crystal; case; theory; remark; band velocity relative to the undoped band's (corrected for the array's band folding, at the Fermi surface); spectral weight kept by the unfolded band (at the Fermi surface) [%]; share of the band on Ga (at the Fermi surface) [%]; share of the band on the replaced atom before doping (at the Fermi surface) [%]
P63mc phase of ZnO incorporating 2.6×10²¹ Ga atoms per cm³ in place of 6.25% of its Zn atoms; periodic dopants in the neutral charge state, lattice vectors of the r2SCAN-relaxed undoped host, spin-orbit effects omitted; LAK on r²SCAN geometries; not checked against measurements; 1; 97; 5.3; 2.7